{"formula": "Si", "sg": "Fd-3m, No. 227", "case": "sheared along [11-2] on the (111) plane with hydrostatic pressure held at 4 GPa, remaining stresses relaxed, stress and strain referenced to the hydrostatically compressed crystal", "xc": "DFT-r2SCAN", "distance between the Si-Si neighbours that the load stretches most (at 17.5% shear strain) [Å]": 2.356, "distance between the Si-Si neighbours that the load stretches most (at 21% shear strain) [Å]": 2.360, "distance between the Si-Si neighbours that the load stretches most (at 24.5% shear strain) [Å]": 2.364, "distance between the Si-Si neighbours that the load stretches most (at 28% shear strain) [Å]": 2.368, "distance between the Si-Si neighbours that the load stretches most (at 31.5% shear strain) [Å]": 2.372, "distance between the Si-Si neighbours that the load stretches most (at 35% shear strain) [Å]": 2.378}
{"formula": "molybdenum silicide MoSi2", "sg": "I4/mmm, No. 139", "case": "C11b structure, (110)[1-11] shear, all other stress components relaxed", "xc": "DFT-r2SCAN", "distance between the Si-Si neighbours that the load stretches most (at 17.5% shear strain) [Å]": 2.876, "distance between the Si-Si neighbours that the load stretches most (at 21% shear strain) [Å]": 2.929, "distance between the Si-Si neighbours that the load stretches most (at 24.5% shear strain) [Å]": 2.980, "distance between the Si-Si neighbours that the load stretches most (at 28% shear strain) [Å]": 3.030, "distance between the Si-Si neighbours that the load stretches most (at 31.5% shear strain) [Å]": 3.072}
{"formula": "the (101)[010] symmetric tilt grain boundary in C11b WSi2", "case": "pulled along its normal at 0 K with the lateral lattice held, 24-site bicrystal 3.2 Å across at its narrowest with boundaries 12 Å apart, 450 eV cutoff, strain counted from the clean bicrystal's length", "xc": "DFT-r2SCAN", "distance between the Si-Si neighbours that the load stretches most (at the highest stress) [Å]": 2.51, "radius of the largest void, to the nearest nucleus (at the highest stress) [Å]": 2.2, "largest lateral slip between neighbouring atoms (at the highest stress) [Å]": 0.1}
{"formula": "cobalt silicide CoSi2", "sg": "Fm-3m, No. 225", "case": "cubic fluorite, constant equitriaxial tension of 2 GPa plus stretching along [100], other σ components relaxed, Δσ and Δε taken from the equitriaxial state", "xc": "DFT-r2SCAN", "remark": "run without spin, though a magnetic state lies lower at the highest stress; past the first instability in r2SCAN", "distance between the Si-Si neighbours that the load stretches most (at 30% tensile strain) [Å]": 3.465, "distance between the Si-Si neighbours that the load stretches most (at 32.5% tensile strain) [Å]": 3.532, "distance between the Si-Si neighbours that the load stretches most (at 35% tensile strain) [Å]": 3.599, "distance between the Si-Si neighbours that the load stretches most (at 37.5% tensile strain) [Å]": 3.665, "distance between the Si-Si neighbours that the load stretches most (at 40% tensile strain) [Å]": 3.732, "distance between the Si-Si neighbours that the load stretches most (at 42.5% tensile strain) [Å]": 3.798}